Calculated properties

At the BEEF-vdW, on RPBE's structures level, a (100) slab of Co<sub>2</sub>CaSi<sub>3</sub> (Cmcm, orthorhombic) shows a ΔE<sub>ads</sub> of N* (DFT, BEEF-vdW) of -1.61 eV.